Computed values

When Nb₄Mo(110) surface (I4/m, No. 87) (15.4 Å thick) is calculated with HSE12, the density of states within about 0.2 eV of the Fermi level is 0.775 states/eV per atom.